Calculated properties

compound & case & functional & remark & result \\
\hline
a free-standing (010) film of 6 cation layers cut from polar orthorhombic (Pca21) ZrO2 & polar axis c, with 2 HCl taken up on each face per 27 Å² cell & r2SCAN+rVV10 & not checked against measurements; sensitive to the arrangement of H & magnitude of the difference between its faces' vacuum levels 0.00 eV; change in ionisation energy from the bare film (from the bulk band edge, mean of both faces) 1.08 eV \\
free-standing SnO2(100) thin film (rutile, P42/mnm, 6 cation layers) & (2×1) surface cell, 2 × (O → NH) substitution per face per 30 Å² & r2SCAN on r2SCAN+rVV10 geometries & not checked against measurements; sensitive to the arrangement of H & magnitude of the difference between its faces' vacuum levels 1.05 eV \\